First-principles data

With harmonic transition-state theory on RPBE//rev-vdW-DF2, we obtain for CH$_{3}$C(C)CHC(C)CH$_{3}$* → CH$_{3}$C(C)CH* + CH$_{3}$CC* on Ru(0001) a 200 °C forward rate constant, log10(k/s⁻¹) of -1.5, a 300 °C forward rate constant, log10(k/s⁻¹) of 1.1, a 400 °C forward rate constant, log10(k/s⁻¹) of 2.9 and a log10 k$_{b}$ (s⁻¹ per site, unit coverages) at 300 °C of 2.8. With harmonic transition-state theory on optB88-vdW//rev-vdW-DF2, we obtain for the reaction MoH2Cp2* → MoHCp2* + H* on Mo(110) precovered with 4.6 NH per nm² (surface cell area 1.75 nm²) (remark: the same calculation in rev-vdW-DF2 missed its lab check on clean surfaces' barriers; may be too fast, as any rise to the separated fragments isn't counted) a 200 °C forward rate constant, log10(k/s⁻¹) of 11.7, a 300 °C forward rate constant, log10(k/s⁻¹) of 12.0, a 400 °C forward rate constant, log10(k/s⁻¹) of 12.2 and a log10 of the reactive sticking coefficient at 300 °C, neglecting site blocking by the layer of 0.0. With harmonic transition-state theory on optB88-vdW//rev-vdW-DF2, we obtain for the elementary step C$_{6}$H$_{6}$* + O* → cyclo-CCHCHCHCHCH* + OH* over Rh(211) (remark: the same calculation in rev-vdW-DF2 missed its lab check on barriers) a log10 of the forward rate constant in site⁻¹ s⁻¹ at 200 °C and unit coverages of -0.3, a log10 of the forward rate constant in site⁻¹ s⁻¹ at 300 °C and unit coverages of 2.1, a log10 of the forward rate constant in site⁻¹ s⁻¹ at 400 °C and unit coverages of 3.7 and a log10 k$_{b}$ (s⁻¹ per site, unit coverages) at 300 °C of 3.4.